Computed values

| Crystal | Space group | Case | Method | Remark | Result |
|---|---|---|---|---|---|
| ZrTi3NbN5 | R3m | neutral Zr-on-Ti antisite (site 1 of 3), 40-atom cell | r2SCAN meta-GGA | - | average outward relaxation of the first-neighbor shell around the defect 0.065 angstrom; maximum host-atom displacement 0.141 angstrom |
| Tl₂Na₃Br₅ | No. 12 | - | PET-MAD-S 1.6 (machine-learned potential) | without LO-TO splitting | highest Γ-point phonon frequency 198 cm^-1 |